{"compound": "additional rhodium atom in the amorphous LaAlO3 matrix", "system": "defect charge 0, ensemble average over cells", "method": "DD-PBE0 on r2SCAN geometries", "remark": "not checked against measurements; a learned potential made the glass", "barrier to migrate 10 Å from its lowest site [eV]": 1.73}